Computed values

LAK on r2SCAN geometries gives an In atom (neighbours O at 2.02, 2.04, 2.29, 2.30 and 2.31 Å; nearest metal Zn at 3.11 Å; 5.12 Å from the defect) at an O vacancy holding one H (charge 0; as H on metal; the missing O was bonded to 3 In; nearest metals In at 1.7 Å, Zn at 2.4 Å, In at 2.5 Å, Zn at 2.5 Å and Zn at 3.2 Å) in a-InZnO (In:Zn = 2:1) (remark: not checked against measurements; a learned potential made the glass; the structure isn't a minimum in HSE06; it may ionize in a larger cell; the isotropic part lacks core polarization; this form is never the stable one in HSE06) a Fermi contact term for ¹¹⁵In of 17.2 MHz, a ¹¹⁵In hyperfine interaction along the principal axis of weakest coupling of 16.7 MHz, an intermediate-magnitude principal value of the ¹¹⁵In hyperfine tensor of 16.9 MHz and a ¹¹⁵In A-tensor principal value (largest by absolute value) of 17.9 MHz.
r2SCAN predicts that an In atom (neighbours O at 2.13, 2.17, 2.28, 2.29 and 2.30 Å; nearest metal Ga at 3.08 Å; 1.85 Å from the defect) with the most spin in its sphere at an O vacancy (charge +1; the missing O was bonded to 2 In and 2 Zn; nearest metals In at 1.9 Å, In at 2.3 Å, Zn at 2.3 Å, Zn at 2.4 Å and Zn at 3.4 Å) in a-In–Ga–Zn–O with cation ratio In:Ga:Zn = 1:3:2 (remark: not checked against measurements; a learned potential made the glass; this method's Ga and In couplings were 30 to 70% too small in two measured radicals; the isotropic part lacks core polarization; this form is never the stable one in HSE06) has a Fermi contact term for ¹¹⁵In of 3681 MHz, a ¹¹⁵In hyperfine interaction along the principal axis of weakest coupling of 3621 MHz, an intermediate-magnitude principal value of the ¹¹⁵In hyperfine tensor of 3622 MHz and a ¹¹⁵In A-tensor principal value (largest by absolute value) of 3799 MHz.